DFT results

Crystal & Case & Theory & Remark & Quadrupole coupling C_Q of ⁷¹Ga [MHz] \\
\hline
InGaZnO4 in a low-density amorphous state at 5.24 g/cm³ & Ga atom (bonded to 4 O at 1.82 to 1.88 Å) (the lower in coupling of 2 such), quenched sample no. 5, free of defects & LAK on r²SCAN geometries & such values missed their lab check; a learned potential made the glass & 12.0 \\